First-principles data

We ran r²SCAN+rVV10 on Mg2Cu3Zn (P-3m1) and found that its magnetic moment is 0.00 μB per atom. When CuBSeS (Cc) is calculated with r²SCAN, the shear modulus is 61 GPa and the Young's modulus is 154 GPa.